m-hafnia, substitutional tantalum impurity at the hafnium site adjacent to an interstitial nitrogen atom (Ta(Hf)–Nᵢ), charge -3, spin 1/2, about C1 symmetry, nucleus: Ta with 6 O at 1.98 to 2.33 Å and 1 N at 2.10 Å, part of the defect and with the most spin | HSE06 (remark: transition-metal guests' couplings missed their lab check; the orbital term is left out, and may be large; the isotropic part lacks core polarization; in a test radical the isotropic part was over 25% off the all-electron value) | ¹⁸¹Ta anisotropic hyperfine parameter b (A∥ = a + 2b) 54.0 MHz
aluminum nitride (AlN), substitutional beryllium impurity at the aluminum site adjacent to a substitutional germanium impurity at the aluminum site (Be(Al)–Ge(Al)), charge -1, spin 1/2, about Cs symmetry, nucleus: Be with 4 N at 1.79 to 1.84 Å, part of the defect, 3.15 Å from the atom with the most spin | r2SCAN on HSE06 geometries (remark: this charge is never the stable one) | ⁹Be Fermi contact parameter -2.74 MHz | ⁹Be anisotropic hyperfine parameter b (A∥ = a + 2b) -0.47 MHz | ⁹Be nuclear quadrupolar coupling constant CQ 0.05 MHz | local spin population from Voronoi analysis 0.013 electrons
combined attack of HF and H₃O⁺ on a Ga(NH₂)₂(NH₃)-NHGa(NH₂)₂(NH₃) cluster representing GaN with Ga–N bond rupture in aqueous medium, 3 further explicit waters, etchant at 1 mol/L, its parts already together, a path on which the metal first binds the new group | LC-ωPBE-D3(BJ)/SMD//B3LYP-D4 (remark: this method missed its lab check; the metal has fewer neighbors than in many solids, so may react far more easily than its film; the metal may hold too few waters; ωB97M-V's barriers on metals are below measured ones; forms with a further bridge, which can be much lower, were left out) | Δ‡G at 25 °C (greatest increase from the reactants or any preceding local minimum) 68.2 kJ/mol | log10 of the Eyring rate constant per bond (s⁻¹) at 25 °C and 1 M preassociated etchant 0.8
N₂O(ads) on Ru(0001) at a preadsorbed 1,5-COD coverage of 1.3 nm⁻², 1.59 nm² cell, cod: 1,5-cyclooctadiene | rev-vdW-DF2 | total net Bader charge summed over the adsorbate atoms -1.27 e | adsorption-induced work function shift Δφ 0.18 eV | highest adsorbate normal-mode frequency (harmonic approximation) 850 1/cm
silicon-rich amorphous SiN:H containing 13 at.% hydrogen (modeled as Si₅₂N₅₆H₁₆), one H2 molecule | transition-state theory on r2SCAN on r2SCAN+rVV10 geometries (remark: not checked against measurements; the glass is a bond-switching model; uncertain by an order of magnitude or more; a real film may be far more permeable; in some cells what the saddle joins is unconfirmed, or a lower path may be missing, or the top is approximate, as no saddle converged) | log10 permeability in mol/(m s Pa) at 25 °C (dilute-gas limit, median of 5 cells) -43.9 | log10 permeability in mol/(m s Pa) at 200 °C (dilute-gas limit, median of 5 cells) -32.6 | log10 permeability in mol/(m s Pa) at 400 °C (dilute-gas limit, median of 5 cells) -26.9
rearranged form of bare C54-TiSi2(001), after adsorbing 23.0 F per nm², reaction F(g) → F(surface), 1.57 nm² cell | rev-vdW-DF2//r2SCAN+rVV10 (remark: not checked against measurements; a rebuilt layer, which a real surface needn't reach; r2SCAN+rVV10's magnetism here may be an artefact) | average reaction energy from zero to this coverage -5.22 eV
zinc blende AlN with In on 4.17% of the cation sites and Lu on 4.17% of the cation sites, stress-free, one quasi-random Al44In2Lu2N48 cell | r²SCAN (remark: not checked against measurements) | unit-cell parameter a 4.426 angstrom
amorphous In-Ga-O with In:Ga = 1:1, O atom (neighbours Ga at 1.96 Å (which has 4 O), Ga at 2.00 Å (4 O), In at 2.15 Å (5 O), In at 2.23 Å (6 O); 2.98 Å from the defect) at an O vacancy (charge +2; the missing O was bonded to 1 In and 2 Ga; nearest metals In at 2.2 Å, Ga at 2.4 Å, Ga at 2.8 Å, In at 2.9 Å and In at 3.4 Å), 1 eV broadening, energy scale calibrated to ZnO's measured peak | r2SCAN with half a core hole (remark: not checked against measurements; a learned potential made the glass; includes a lasting rearrangement of the glass) | X-ray absorption cross-section σ at O K-edge peak 1 of 3 2.17 Mb | X-ray absorption cross-section σ at the 2nd of 3 O K-edge peaks 0.63 Mb | O K-edge XAS peak height (absolute cross section, 3rd of 3 peaks) 0.81 Mb
otherwise clean Si(001)-(2×1) surface whose top layer is Ge, reaction C3H7* → H* + C3H6(g) (β-hydride elimination; the group's β H atom goes to a surface Ge atom that is two bonds from its site) at the two atoms of one dimer (Ge-C3H7 and Ge-H), 2.36 nm² cell | r2SCAN+rVV10 (remark: not checked against measurements; a spin crossing wasn't calculated; a state with two lone dangling bonds may have a lower, spin-polarized form) | activation energy 1.55 eV | reverse barrier height measured from the adsorbed product state 0.49 eV | overall barrier height including desorption, max(Ej − Ei) over all states i and later states j 1.87 eV
amorphous In-Ga-Zn-O (In:Ga:Zn = 2:1:3), O atom (bonded to 2 In and 2 Zn; 3.82 Å from the defect) at interstitial H (charge -1; as a hydroxyl; nearest metals Zn at 2.5 Å, In at 2.5 Å, Zn at 2.5 Å, Zn at 2.6 Å and In at 2.7 Å) | HSE06 on r2SCAN geometries (remark: such values missed their lab check; a learned potential made the glass; it may ionize in a larger cell; metals trap two of the electrons, and in HSE06 such forms are almost never as stable as charge +1) | nuclear quadrupole coupling constant C_Q of ¹⁷O 1.43 MHz
α-cristobalite SiO₂(101) surface with 4.9 single silanols/nm², etch step (*O)3Si(CH3) + CF3(g) → (*O)3Si(CH2•) + CHF3(g) (CF3• taking H), 1.63 nm² cell | transition-state theory on HSE06-D3(BJ)//r2SCAN+rVV10 with a ωB97M-V cluster correction (remark: r2SCAN+rVV10 missed its lab check on barriers; a barrierless path may exist; semilocal DFT tends to lower or remove radicals' barriers) | base-10 logarithm of the reaction rate in s⁻¹ per unoccupied site, starting from the gaseous reactant at 1 Torr and 25 °C -4.7 | base-10 logarithm of the reaction rate in s⁻¹ per unoccupied site, starting from the gaseous reactant at 1 Torr and 250 °C -1.9 | base-10 logarithm of the reaction rate in s⁻¹ per unoccupied site, starting from the gaseous reactant at 1 Torr and 600 °C -0.1 | decadic logarithm of the barrier-crossing rate constant in s⁻¹ from the adsorbed state at 25 °C 2.8 | decadic logarithm of the barrier-crossing rate constant in s⁻¹ from the adsorbed state at 250 °C 6.5
ZrSi2 (Cmcm), Sc on Si's site, the lowest of the inequivalent sites, rich limits set by the pure elements or spontaneous vacancies, ignoring other compounds | optB86b-vdW on r2SCAN geometries (remark: not checked against measurements) | defect formation energy of dissolved Sc, Zr-rich chemical potentials, bulk Sc reference -0.29 eV | defect formation energy of dissolved Sc, Si-rich chemical potentials, bulk Sc reference 0.71 eV
amorphous In-Zn-O with In:Zn = 1:2, Zn atom (bonded to 3 O; to 4 O without the defect; 2.65 Å from the defect) at an O vacancy (charge +2; the missing O was bonded to 2 In and 2 Zn; nearest metals Zn at 2.2 Å, In at 2.5 Å, Zn at 2.6 Å, In at 2.6 Å and Zn at 3.3 Å) | HSE06 on r2SCAN geometries (remark: such values missed their lab check; a learned potential made the glass) | ⁶⁷Zn C_Q 57.8 MHz
Mo (Im-3m), randomly placed Ga atoms on Mo sites, 12.0 per 100 lattice sites, atoms at rest, averaged over directions | r2SCAN + Kubo-Greenwood on PBEsol geometries | residual resistivity ρ0 84.2 μΩ cm | ratio of residual resistivity ρ0 to defect content 7.0 μΩ cm per % of sites
the aqueous conversion of [VOF(OH)(H2O)3] (octahedral, doublet) to [VOF(OH)(H2O)2] (trigonal bipyramidal, doublet), balanced by liquid water | ωB97M-V/SMD//B3LYP-D4 with 12 explicit outer waters and a learned potential's vibrations (remark: not checked against measurements; unsure by about 10 kJ/mol; a structure keeps a stray imaginary mode) | standard-state Gibbs free energy change (25 °C) 4.0 kJ/mol
orthorhombic (Pca2_1) Hf₀.₅Zr₀.₅O₂(001) ferroelectric capacitor with Pd(110) electrodes at zero bias, 8 cation planes thick, ordered alloy, fcc Pd strained to fit the film, abrupt single-domain model, polarization counted from cubic fluorite | LDA on r2SCAN+rVV10 geometries (remark: not checked against measurements; an electrode reconstructed) | out-of-plane electric field Ez inside the film (negative if antiparallel to P) 2.7 MV/cm
Pb-doped GaSb (F-43m, 5.5×10²⁰ cm⁻³, 3.12% of Ga sites substituted), periodic array of neutral dopants, at the undoped r2SCAN+rVV10 lattice, no spin-orbit coupling | TASK on r2SCAN geometries (remark: not checked against measurements; its carriers are neither clearly free nor bound) | L-valley offset from the conduction band edge in the undoped material 0.225 eV | doping-induced change in the conduction valley offset EL − Ec -0.025 eV | energy of the conduction-band valley 0.81 of the way from the zone centre to X in the undoped crystal, measured from the conduction-band edge 0.684 eV | shift in CB valley position relative to EC after doping, at 0.81 of the distance from the zone center to X -0.002 eV
thermal ALD of Ni2Al3 on Al-terminated Ni2Al3(10-11) from NiCp2, then AlI3, then H2, doses: 10 Pa for 2 s then 100 Pa for 10 s then 100 Pa for 10 s, with 5 s purges | a mean-field microkinetic model on rev-vdW-DF2 (worse than guessing on published processes) (remark: this model missed its lab check; the model has no sink for the precursor's carbon, so any that stays limits growth; no growth of Ni2Al3; that may be false, as this functional puts deposition too far uphill) | net GPC (Al, 100 °C) 0.00 atoms/nm² | net GPC (Ni, 100 °C) 0.00 atoms/nm²
gaseous TaCl5(NCMe), name: (acetonitrile)pentachlorotantalum | G0W0@ωB97X-D3(BJ)//ωB97X-D3(BJ) (remark: not checked against measurements) | EB of occupied level 1 (numbered from the HOMO, degenerate levels grouped) 10.3 eV | EB of occupied level 2 (numbered from the HOMO, degenerate levels grouped) 11.0 eV | EB of occupied level 3 (numbered from the HOMO, degenerate levels grouped) 11.4 eV | EB of occupied level 4 (numbered from the HOMO, degenerate levels grouped) 12.3 eV | EB of occupied level 5 (numbered from the HOMO, degenerate levels grouped) 12.8 eV | EB of occupied level 6 (numbered from the HOMO, degenerate levels grouped) 13.1 eV
amorphous In-Ga oxide (In:Ga = 3:1), O atom (bonded to 3 In and 1 Ga; 3.51 Å from the defect) at an O vacancy holding one H (charge +1; as H on metal; the missing O was bonded to 3 In; nearest metals In at 2.2 Å, In at 2.5 Å, In at 2.6 Å, In at 2.8 Å and Ga at 3.0 Å) | HSE06 on r2SCAN geometries (remark: such values missed their lab check; a learned potential made the glass) | nuclear quadrupole coupling constant C_Q of ¹⁷O 2.18 MHz
anatase TiO₂(001) fluorinated with 4.7 terminal F nm⁻², etch step *TiF + *O + HF(g) + HF(g) → *TiF-F + *O-H + HF(g) (HF splitting its H-F bond over TiF and O, with a second HF as the proton's relay), 1.28 nm² cell | r2SCAN+rVV10 (remark: not checked against measurements; a higher saddle may lie on the way; the saddle covers only a later part of the step) | ΔE‡ relative to the adsorbed state 0.49 eV | ETS relative to the separated reactants -0.93 eV | highest overall barrier between any state and a later state, with the desorption step counted 0.73 eV
a-Si₃N₄ (NH₂ areal density = 4.3 nm⁻², NH areal density = 4.3 nm⁻²), etch step (*N)SiF3 + HF(g) + HF(g) → *NH + HF(g) + SiF4(g) (HF breaking the last Si-N back bond, with a second HF as the proton's relay; once the site has reacted with 2 HF), at the Si that starts bonded to F at 1.57, F at 1.58, F at 1.59 and N at 1.68 Å, whose 1.68 Å bond breaks, 1.16 nm² cell | HSE06-D3(BJ)//r2SCAN+rVV10 (remark: not checked against measurements; its edge-sharing tetrahedra may be unusually reactive; one patch of a glass that a learned potential made; one site of one small amorphous model; the reference surface relaxed to a lower form; the surface is metastable, as it has a lower form) | reaction energy from separated reactants to separated products -0.37 eV
SiO₂ on polar 4H-SiC surfaces, C atom (bonded to 4 Si at 1.87 to 1.97 Å; 3.1 Å from the defect's centre; 1.3 Å into the 4H-SiC from the interface at the Si face (0001) of 4H-SiC) at a C vacancy (charge +2; 3.8 Å into the 4H-SiC from the interface at the Si face (0001) of 4H-SiC) in a stack | HSE06 ΔSCF (remark: atoms' shifts narrowly missed their lab check; one small model of the interface) | C 1s binding energy shift with respect to the average in the interior of defect-free 4H-SiC 1.17 eV
InGaZnO₄ (amorphous), Ga atom (bonded to 4 O; 3.62 Å from the defect) at an O vacancy holding one H (charge -1; as H on metal; the missing O was bonded to 3 In and 1 Zn; nearest metals In at 1.7 Å, Zn at 1.7 Å, In at 2.1 Å, In at 2.5 Å and Ga at 3.6 Å) | r²SCAN (remark: such values missed their lab check; a learned potential made the glass; it may ionize in a larger cell; metals trap two of the electrons, and in HSE06 such forms are almost never as stable as charge +1) | ⁷¹Ga NMR quadrupolar coupling parameter C_Q -13.9 MHz | electric field gradient asymmetry parameter 0.81